Simulation summary

When MnSc2HfSe6 [I41/amd] is calculated with r²SCAN+rVV10, the magnetic moment is 0.0 μB per atom.

We ran r²SCAN on Al2MoO5 [P63/mmc] and found that its theoretical smallest direct band-gap energy Eg,dir is 1.90 eV.

When Ti4FeCoRh4Sn4 [P-42m, #111] (double counting: fixed, bands: r2scan, kelvin: 600) is calculated with r²SCAN+DMFT at 600 K with a fixed double counting, the smaller of the magnetic-ion shares of the valence and conduction band edge states in DMFT, taken as 0 when no gap exists or a wide band sets it is 0.00 %.

We ran r²SCAN on CsMn8GaGeSe4 [P4/mmm, #123] and found that its theoretical energy gap is 0.6 eV.

We ran r²SCAN on Ho4Ga2AlSi2 [C2/m] and found that its mean atomic volume is 21 Å³ per atom.

We ran r²SCAN+rVV10 on Cr2SnBi [P-6m2] and found that its magnetic moment is 0.0 μB per atom.

When orthorhombic CsFeO2 is calculated with r²SCAN+U, the net moment per magnetic atom from an unconstrained noncollinear calculation is 0.00 μB.

We ran r²SCAN+rVV10 on MoSiO5 [P21, #4] and found that its theoretical energy gap is 3.0 eV.